Simulation summary

Formula; Symmetry; Functional; Minimum distance from Sn to its nearest neighbors [Å]; Maximum first-shell bond length around tin [Å]
Ni3Sn4; C2/m; DFT (PBE); 2.555; 2.986
SnGe; C2/m; DFT (PBEsol); 2.841; 3.619